Computed values

[r2SCAN+rVV10] VF3 in Pm-3m: magnetization M = 0.50 μ_B/atom
[MACE-MPA-0 (machine-learned potential)] YMgAl4 intermetallic in F-43m: E_f = -0.25 eV per atom